{"compound": "Sn₆Fe₄Mg", "space_group": "I4̄2m, no. 121", "system": "(100) facet, 9.8 Å thick film", "method": "HSE06", "remark": "doubtful: it includes the strain energy of another functional's geometry", "surface energy γ [J/m2]": 0.72}